orthorhombic Rh₂Sb [#62], neutral antimony monovacancy, Rh-rich limit, 24-atom supercell by DFT-HSE06 (remark: doubtful: it includes the strain energy of another functional's geometry) -> formation enthalpy 2.9 eV
tetragonal La₅Cu₄P₄O₄Cl₂ [#139] by DFT-r2SCAN -> electronic density of states near the Fermi level (within about 0.4 eV) 0.169 states/eV per atom
Mn2IrRhCo2Al2 [P-4m2] by BEEF-vdW -> electronic density of states near the Fermi level (within about 0.4 eV) 0.596 states/eV per atom, spin polarization P close to the Fermi level 71.27 %, largest on-site spin moment 2.968 Bohr magnetons
pyrite-type palladium diselenide, magnesium incorporated on the palladium sublattice, substitution level 1/8 by r2SCAN+SOC -> electronic density of states near the Fermi level (within about 0.4 eV) 0.530 states/eV per atom